Q: What does harmonic transition-state theory on RPBE//rev-vdW-DF2 give for the step HI* + Cl* → HCl* + I* on Ir(111) with a preadsorbed Cl coverage of 7.8 nm⁻² (1.03 nm² cell) (remark: the layer rearranges into a higher form than its reference, and a lower one may exist; the barrier may be too high, as the path starts above the reactants' lowest state; the search may have missed a lower arrangement of the layer)?
A: The log10 of the forward rate constant in s⁻¹ (200 °C, per site at unit coverages) is 0.6, the log10 of the forward rate constant in s⁻¹ (300 °C, per site at unit coverages) is 2.6, the log10 of the forward rate constant in s⁻¹ (400 °C, per site at unit coverages) is 4.0 and the log10 of the backward rate constant in s⁻¹ (300 °C, per site at unit coverages) is -9.7.

Task: estimate the harmonic transition-state theory on optB88-vdW//rev-vdW-DF2 result for the reaction Ti(N(CH3)2)Cl2* → Ti(N(CH3)2)Cl* + Cl* on Si-terminated C49-TiSi2(021) (axes a < c < b) (remark: the same calculation in rev-vdW-DF2 missed its lab check on barriers).
Answer: log10 of the forward rate constant in s⁻¹ (200 °C) 9.8, log10 of the forward rate constant in s⁻¹ (300 °C) 10.2, log10 of the forward rate constant in s⁻¹ (400 °C) 10.4 and log10 of the backward rate constant in s⁻¹ (300 °C, per site at unit coverages) 6.8